According to r2SCAN, ordered Mg0.2Zn0.8Se0.8Te0.2 in Imm2 has an energy of formation of -0.88 eV per atom.

At the MACE-MPA-0 (machine-learned potential) level, LuPd2Sn in Fm-3m (+1.5% shear strain between [001] and [110]) (remark: without LO-TO splitting) shows a top optical phonon of 139 cm⁻¹.